First-principles data

| compound | method | remark | energy change on exchange with a surface atom [eV] |
|---|---|---|---|
| one Ru adatom on strained Cu(110) (εxx = εyy = +3%) | r²SCAN+rVV10 | the adatom is metastable, as it's lower once it enters or rearranges the surface | -0.267 |